Computed values

Within DFT-r2SCAN, cubic Ba2MgOsO6 (space group Fm-3m, no. 225) is found to have a bulk elastic modulus of 137 GPa. Within DFT-r2SCAN, tetragonal calcium tungsten oxide is found to have a G of 38 GPa and a Young's modulus of 99 GPa. When it is measured, the shear modulus is 37.18 GPa (tetragonal, 295 K, Hill average of measured adiabatic single-crystal elastic constants) and the Young's modulus is 96 GPa. Manganese at the silicon position in β-silicon triboride was studied in the study of a defect (r²SCAN, against HSE06's band edges), where its mid-gap defect formation energy in the most favourable chemical-potential limit equals 2.70 eV. Within DFT-r2SCAN, the dilute limit of Ag doping in monoclinic Ta2Nb3C4 (space group C2/m, no. 12) is found to have a ΔH_sol(Ag on C site) of 5.00 eV, an enthalpy of solution of Ag substituting for C at the solubility limit of 5.00 eV and an Ag_C defect relaxation volume ΔV_rel of 14.0 Å3. Within r²SCANh, Be16Ge8Si8BiP31 (space group P1) is found to have a volume per atom of 17.3 Å3/atom. rhombohedral KZn4Sb3O12 (space group R3, no. 146) was studied in DFT-r2SCAN, where its ε_inf equals 3.74, its wavenumber of the lowest optical phonon at the Γ point equals 76 cm-1 and its highest Γ-point phonon frequency including LO–TO splitting equals 722 cm-1. Within DFT (LDA), Sc3V2Si3 (space group P63/mcm) (compare: elements) is found to have a LDA equilibrium volume of 15.44 Å3/atom, a LDA formation energy of -0.742 eV atom⁻¹ and a maximum local magnetic moment (LDA) of 0.00 Bohr magnetons. Within r²SCAN+rVV10, monoclinic Ta2Te3 (space group C2/m, no. 12) is found to have a computed electronic band gap of 0.00 eV. Zn2GaAsN4 (space group Pmn21) was studied in DFT-r2SCAN, where its G equals 96 GPa and its Young's modulus equals 245 GPa. hexagonal YMgPd (space group P-62m, no. 189) was studied in DFT-r2SCAN, where its E_form equals -0.69 eV atom⁻¹. rhombohedral YNiAl4Ge2 (space group R-3m, no. 166) was studied in DFT-PBEsol, where its density ρ equals 4.57 g/cm3, its ΔE vs. competing phases equals -26 meV per atom and its density of states at the Fermi level equals 0.19 per eV per atom. Within r²SCAN+rVV10, against HSE06's band edges, a hydrogen interstitial in rhombohedral HgCdTeS (space group R3m, no. 160) is found to have a formation energy of interstitial H⁺ with the Fermi level at the valence band maximum of 0.95 eV.